## CaN₂Sn (space group I-42d, #122)
r2SCAN meta-GGA results
formation energy: -0.56 eV per atom

## Ag₃BaPd₂ (space group P6/mmm, #191)
r2SCAN meta-GGA results
formation energy: -0.33 eV per atom

## F₄FeNa₂ (space group Pbam, #55)
r2SCAN+U results
formation energy: -2.80 eV per atom

## P₂Ru₂Y (space group I4/mmm, #139)
DFT (PBE) results
formation energy: -1.05 eV per atom

## Ba₃CdN₂O (space group P4/mmm, #123)
r2SCANh results
formation energy: -1.07 eV per atom

## As₂LuSc (space group P-4m2, #115)
r2SCAN meta-GGA results
formation energy: -1.12 eV per atom

## NTaTi (space group P31m, #157)
r2SCAN meta-GGA results
formation energy: -1.27 eV per atom

## P₂PbSe₆Sr (space group P2₁, #4)
r2SCAN+rVV10 results
formation energy: -0.78 eV per atom

## Mn5Sb2O12 (space group I41/acd)
r2SCAN meta-GGA results
formation energy: -1.75 eV per atom

## PbSnO2 (space group P4mm)
r2SCAN+rVV10 results
formation energy: -1.37 eV per atom

## Co₃IrTa (space group Cmmm, #65)
r2SCAN meta-GGA results
formation energy: -0.21 eV per atom

## As₃Li₃MgZn₂ (space group Imm2, #44)
r2SCANh results
formation energy: -0.73 eV per atom

## CaH₆O₆Si (space group R3, #146)
r2SCAN+rVV10 results
formation energy: -1.82 eV per atom

## AlH₂In₃Te₄ (space group P2/m, #10)
r2SCAN meta-GGA results
formation energy: -0.33 eV per atom

## As₂Li₄O₇ (space group C2, #5)
DFT (PBE) results
formation energy: -1.77 eV per atom

## BaPo2 (space group I4/mcm)
r2SCAN+rVV10 results
formation energy: -1.23 eV per atom

## Be3B11C2 (space group Cm)
r2SCAN meta-GGA results
formation energy: -0.08 eV per atom

## Ag₂EuSe₄Sn (space group I222, #23)
r2SCAN+rVV10 results
formation energy: -0.78 eV per atom

## Co4NiPt (space group C2)
r2SCAN meta-GGA results
formation energy: -0.03 eV per atom

## MnN₂Na (space group I-42d, #122)
r2SCAN meta-GGA results
formation energy: -0.29 eV per atom

## Cl₆MnZr (space group R-3, #148)
r2SCAN+U results
formation energy: -1.89 eV per atom

## Th3Pt3As4 (space group I-43d)
DFT (PBE) results
formation energy: -1.17 eV per atom

## AgCoCs₃O₄ (space group Immm, #71)
r2SCAN meta-GGA results
formation energy: -1.23 eV per atom

## AlAuMn (space group I4mm, #107)
r2SCAN meta-GGA results
formation energy: -0.28 eV per atom

## B₂HfNi₃ (space group P6₂22, #180)
r2SCAN meta-GGA results
formation energy: -0.52 eV per atom

## HgPd(CN)2 (space group Imm2)
r2SCAN+rVV10 results
formation energy: 0.48 eV per atom

## Ga₆Ho₂Os (space group Fm-3m, #225)
r2SCAN meta-GGA results
formation energy: -0.53 eV per atom

## F₆HfRa (space group Fm-3m, #225)
PBE0 results
formation energy: -4.01 eV per atom

## TlCl3 (space group Fdd2)
r2SCAN meta-GGA results
formation energy: -0.81 eV per atom
measured: TlCl3 (CrCl3 type): formation enthalpy -315 kJ/mol

## BaP₂Se₆Sr (space group P2₁, #4)
r2SCAN+rVV10 results
formation energy: -1.18 eV per atom

## F₄FeK₂ (space group I4/mmm, #139)
r2SCAN+U+rVV10 results
formation energy: -2.85 eV per atom

## CoWF6 (space group C2)
r2SCAN+U results
formation energy: -2.56 eV per atom